DFT results

Q: What does r2SCAN give for the (0001) facet of Sn₆V₆Ho in P6/mmm (terminated by half a layer of Sn over Sn)?
A: The displacement of surface tin atoms away from the middle of the slab is 0.08 angstrom.

Q: What does r2SCAN give for the (201) surface of Y2Ni2In in P4/mbm (ending in Ni over Y)?
A: The displacement of surface nickel atoms away from the middle of the slab is -0.28 angstrom.